First-principles data

crystal; space group; method; N(E) within ~0.4 eV of E_F [states/eV per atom]
AgSe; No. 12; r2SCAN-L; 0.415